DFT results

HSE06 on r2SCAN geometries predicts that an In atom (bonded to 6 O; 3.71 Å from the defect) at interstitial H (charge -1; as H on metal; nearest metals In at 1.9 Å, In at 2.0 Å, Ga at 2.7 Å, Ga at 2.8 Å and Zn at 3.0 Å) in amorphous InGaZnO$_4$ generated with a cooling rate of 3 K/ps (remark: such values missed their lab check, which had only other elements; a learned potential made the glass; usually not the lowest form at this charge) has a ¹¹⁵In NQCC (C_Q) of -225 MHz.
RPBE gives S at the Σ13 (510)[001] symmetric tilt grain boundary in fcc Cu (one solute atom per 0.98 nm²) (remark: only its sign in r2SCAN was checked against measurements) a change in ideal work of separation per segregant atom, Rice-Wang thermodynamic model, segregant remaining at its as-fractured site (negative if embrittling) of -1.49 eV.
HSE06 on r2SCAN geometries predicts that an H atom (of a hydroxyl; nearest O at 0.983 and 1.99 Å; its O has In at 2.10 Å (which has 4 O), In at 2.13 Å (5 O)) at interstitial H (charge +1; as a hydroxyl; nearest metals In at 2.7 Å, In at 2.8 Å, In at 3.1 Å, In at 3.2 Å and In at 3.2 Å) in amorphous In2O3 (remark: such values missed their lab check, which had only other elements; a learned potential made the glass; includes a lasting rearrangement of the glass) has a ²H quadrupolar coupling constant (C_Q) of 0.242 MHz and an electric field gradient asymmetry parameter of 0.08.
PBEsol ΔSCF on r2SCAN+rVV10 geometries gives a surface Si atom (bonded to 4 Si; 2.7 Å below the surface's top heavy atom; one of 8 alike) of (2×1)-reconstructed Si(100) surface with each dimer atom capped by one F a Si 2p3/2 ionization potential (IP, relative to vacuum, aligned to one experimental line) of 105.54 eV and a Si 2p3/2 relative binding energy (substrate line set to zero) of -0.10 eV.
DD-r2SCAN gives the Nb$_{\mathrm{Si}}$ defect in β-Si$_3$N$_4$ (net spin moment: 1 μB for charge -2, 0 μB for charge -3) (remark: one charge is never the lowest (negative U)) a mass-weighted displacement ΔQ between charge states -2 and -3 of 5.79 amu^½ Å and a largest single-atom relaxation between charge states -2 and -3 of 0.78 angstrom.
ωB97M(2)//PBE0-D3(BJ) predicts that the gas-phase reaction Si(CF3)(OMe)3 → Si(OMe)3 + CF3 has a reaction enthalpy for bond cleavage at 298 K of 397.0 kJ mol⁻¹.
vdW-DF2 predicts that Ta(NMe2)5 adsorbed on TiN(111), with a full layer of NH in the places of the next N (0.68 intact molecules per nm²) (remark: not checked against measurements; an idealized termination) has a ΔE$_{ads}$ (negative means binding) of -0.76 eV.
DFT-r2SCAN gives the 40 In atoms in non-crystalline In–Ga–Zn oxide with [In]:[Ga]:[Zn] = 5:1:3 (quenched sample no. 2, free of defects) (remark: not checked against measurements; a learned potential made the glass) an initial-state ΔBE(In 1s), avg. of the 16 atoms bonded to 5 O vs. avg. of all In of -0.01 eV and an initial-state ΔBE(In 1s), avg. of the 23 atoms bonded to 6 O vs. avg. of all In of 0.00 eV.
HSE06-D3(BJ)//r2SCAN+rVV10 gives the reaction O-SiHCl2* + NH3 → O-SiHCl(NH2)* + HCl (co-reactant's ligand exchange; following O-H* + SiHCl3 → O-SiHCl2* + HCl; the grafted Si is bonded to one O of the surface) on hydroxylated α-cristobalite SiO$_2$(101) with 4.9 single silanols per nm² (periodic surface cell, 1.63 nm²) (remark: not checked against measurements) an energy of adsorption before reaction, with negative values for bound states of -0.72 eV, a reaction energy from separated reactants to separated products of 0.19 eV, an energy of reaction from isolated reactants to isolated products, at the best site identified of 0.06 eV, a pre-desorption reaction energy, from separated reactants to adsorbed products of -0.33 eV and a desorption energy of the gas-phase product of 0.52 eV.
transition-state theory on HSE06-D3(BJ)//r2SCAN+rVV10 predicts that the ligand transfer F* + AlCl3 → Cl* + AlFCl2, which hands Cl to a top Al atom (originally bonded to 3 O and 3 F) on fluorinated α-Al$_2$O$_3$(0001) with 15.3 F/nm² (1.37 nm^2 surface supercell) (remark: r2SCAN+rVV10 missed its lab check on barriers; a surface atom is also pulled from its site; the products lie above the transition state) has a log10 of the pseudo-first-order rate constant in s⁻¹ per free site, from the gas at 1 Torr and 150 °C of -13.1, a log10 of the pseudo-first-order rate constant in s⁻¹ per free site, from the gas at 1 Torr and 250 °C of -10.4, a log10 of the pseudo-first-order rate constant in s⁻¹ per free site, from the gas at 1 Torr and 350 °C of -8.5, a log10 of the rate constant (s⁻¹) from the adsorbed state at 150 °C of -7.5, a log10 of the rate constant (s⁻¹) from the adsorbed state at 250 °C of -3.7 and a log10 of the rate constant (s⁻¹) from the adsorbed state at 350 °C of -1.1.
r2SCAN-D4//PBE0-D3(BJ) predicts that the gas-phase reaction BiMe2(NEtMe) → BiMe2 + NEtMe (remark: not checked against measurements) has a reaction enthalpy for bond cleavage at 298 K of 158.3 kJ mol⁻¹.
DFT-r2SCAN gives Ba dissolved interstitially in low-k organosilicate glass (SiCOH) with two CH3 groups for every three Si (charge +2, Fermi level at the gap centre, ⟨lowest-energy site⟩ averaged over the simulation cells) (remark: not checked against measurements; the glass is a bond-switching model) a solution energy relative to bulk Ba of -1.86 eV and a solution energy referenced to the isolated Ba atom of -3.88 eV.
DFT-r2SCAN gives copper substituting for silicon at the Σ5 (310)[001] symmetric tilt grain boundary in fluorite NiSi$_2$ (solute on the Si site 1.8 Å away from the interface plane, boundary area of 0.92 nm² per solute atom) (remark: not checked against measurements) a segregation energy E$_{seg}$ (zero: solute substituting in bulk NiSi$_2$, negative: bound) of 0.40 eV.
r2SCAN-D4//ωB97X-D3(BJ) predicts that the gas-phase dissociative ionization e⁻ + AlH(vinyl) → AlH⁺ + C2H3 + 2 e⁻ (remark: not checked against measurements) has a thermochemical threshold at 0 K of 10.46 eV.
DFT-r2SCAN predicts that a Ga atom (bonded to 4 O; 3.78 Å from the defect) at interstitial H (charge +1; as a hydroxyl; nearest metals Ga at 2.5 Å, Zn at 2.7 Å, In at 2.8 Å, Ga at 3.4 Å and Ga at 3.4 Å) in non-crystalline In–Ga–Zn oxide with [In]:[Ga]:[Zn] = 1:3:2 (remark: such values missed their lab check; a learned potential made the glass) has a ⁷¹Ga quadrupole coupling C_Q (eQV_zz/h) of -11.4 MHz and an electric field gradient asymmetry parameter of 0.55.
RPBE//rev-vdW-DF2 predicts that C$_2$H$_5$ overlayer on Ni(111) (cell cross-section 0.85 nm^2) (remark: not checked against measurements) has an average formation energy per adsorbed species at 1.2 per square nanometre, relative to CH$_4$ and H$_2$ in the gas phase of 1.97 eV, an average formation energy per adsorbed species at 2.4 per square nanometre, relative to CH$_4$ and H$_2$ in the gas phase of 2.01 eV, an average formation energy per adsorbed species at 3.5 per square nanometre, relative to CH$_4$ and H$_2$ in the gas phase of 2.05 eV, an average formation energy per adsorbed species at 4.7 per square nanometre, relative to CH$_4$ and H$_2$ in the gas phase of 2.09 eV, an average formation energy per adsorbed species at 5.9 per square nanometre, relative to CH$_4$ and H$_2$ in the gas phase of 2.28 eV and an average formation energy per adsorbed species at 7.1 per square nanometre, relative to CH$_4$ and H$_2$ in the gas phase of 2.45 eV.
RPBE//r2SCAN+rVV10 gives the reaction O-H* + AlCl3 → O-AlCl2* + HCl (first ligand exchange) on hydroxylated monoclinic HfO2(-111), with 2.3 terminal OH and 2.3 bridging OH per nm² (slab area 1.31 nm² per cell) (remark: not checked against measurements) an energy of reaction ΔE$_r$ at the most favourable site studied (reactants and products both separated) of -1.29 eV.
ωB97X-D3(BJ) predicts that gaseous AlBrI⁺ (singlet, cation of: bromoiodoaluminium) has a vibrational wavenumber in the harmonic approximation (mode 1 out of 4, lowest first) of 108 cm-1, a vibrational wavenumber in the harmonic approximation (mode 2 out of 4, lowest first) of 110 cm-1, a vibrational wavenumber in the harmonic approximation (mode 3 out of 4, lowest first) of 226 cm-1 and a vibrational wavenumber in the harmonic approximation (mode 4 out of 4, lowest first) of 653 cm-1.
HSE06-D3(BJ)//r2SCAN+rVV10 gives the etch reaction NiCl2(s) + CF3COOH(g) → NiCl(CF3COO)(g) + HCl(g) of bulk NiCl2 (space group R-3m) (remark: only r2SCAN+rVV10 has a lab check's verdict) an overall energy of reaction per atom etched of 2.85 eV.
PBE0-D3(BJ)//ωB97X-D3(BJ) predicts that the fragmentation of an isolated CrO$_2$Cl(NH$_2$) molecule into CrO$_2$Cl⁻ and NH$_2$ upon electron attachment (remark: not checked against measurements; the double hybrid and the other functionals disagree) has a thermochemical threshold at 0 K of -0.72 eV.
HSE06 (relaxed in HSE06) predicts that hydrogen interstitial defect in amorphous In-Ga-Zn oxide of metal composition In:Ga:Zn = 2:1:1 (sample #3 (171 atoms), Fermi level at the CBM, relative to ½H$_2$) (remark: a learned potential made the glass; the activation energy is too high, to judge by measurements) has a sum of the lowest formation energy and the long-range migration barrier, charge +1 of 0.25 eV.
ωB97X-D3(BJ) predicts that gaseous AgH⁻ (doublet, anion of: silver monohydride) has a zero-point vibrational energy of 0.088 eV and a harmonic frequency of 1418 cm-1.
PBEsol on r2SCAN geometries predicts that a-SiOₓ with x = 1.5 and one extra Mg atom (charge state q = 0, lowest-energy site per supercell, averaged over supercells) (remark: not checked against measurements; the glass is a bond-switching model; the glass settled further in some cells) has a solution energy relative to bulk Mg of 0.89 eV and a solution energy referenced to the isolated Mg atom of -0.82 eV.
r2SCAN+rVV10 predicts that a single adatom of Ru on Co(0001) with one quarter of its top-layer sites taken by Cu (remark: this method missed its lab check on metal adatoms; the added element's arrangement is assumed) has an atomic adsorption energy with respect to the isolated atom (negative means binding) of -4.952 eV.